Calculated properties

Task: estimate the r2SCAN+SOC result for Zn substituting for V in L10 VIr [P4/mmm] (1 in 16) (remark: doubtful: it includes the strain energy of another functional's geometry).
Answer: substitutional energy 0.72 eV

Q: What does WC give for Ge2SnSiO8 [P-1]?
A: The average electron effective mass is 0.25 m_e.